Simulation summary

| Compound | Space group | Functional | Rh–Ge nearest-neighbor distance [Å] | Ti–Rh nearest-neighbor distance [Å] | Y–Ge nearest-neighbor distance [Å] |
|---|---|---|---|---|---|
| tetragonal yttrium titanium rhodium germanide (Y2TiRh4Ge3) | P-4m2, No. 115 | r2SCAN | 2.44 | 2.53 | 3.11 |